Formula & Symmetry & Method & Remark & Formation energy from the elements [eV/atom] \\
\hline
NbV2In3 & C2/m & r2SCAN-L & - & 0.18 \\
RbLiS & P-6m2 & HSE06 & doubtful: it includes the strain energy of another functional's geometry & -1.22 \\
monoclinic PdTeBr$_2$ & No. 11 & r2SCAN+D3(BJ) & - & -0.55 \\
rhombohedral Ba$_4$SSe$_3$ & No. 166 & MS-B86bl & doubtful: it includes the strain energy of another functional's geometry & -2.13 \\
LaPtAsF & P4/nmm & HSE06 & - & -2.12 \\
rhombohedral Cd$_2$Au$_3$Si & No. 166 & rSCAN & doubtful: it includes the strain energy of another functional's geometry & 0.00 \\
rhombohedral BaMgAu$_2$ & No. 166 & HSE06 & - & -0.65 \\
tetragonal Y$_3$AgGa$_2$ & No. 123 & PET-OMat-S (machine-learned potential) & - & -0.52 \\
HfSe & P-6m2 & SCAN & doubtful: it includes the strain energy of another functional's geometry & -1.27 \\
tetragonal SrMgAgSn$_2$ & No. 119 & r2SCAN+D3(BJ)+SOC & - & -0.48 \\
orthorhombic MgCd$_3$S$_2$Se$_2$ & No. 42 & r2SCAN+D3(BJ) & - & -0.98 \\
tetragonal SrPd$_2$GeP & No. 107 & r2SCAN-L & - & -0.76 \\
Sr2Ge4Te5S & C2/m & MACE-MPA-0 (machine-learned potential) & - & -0.60 \\
tetragonal WNi$_2$Al$_3$ & No. 123 & optB88-vdW & - & -0.42 \\
tetragonal La$_5$NaS$_8$ & No. 82 & r2SCAN & - & -2.44 \\
RbSr2TaO5 & Immm & PBEsol & - & -2.84 \\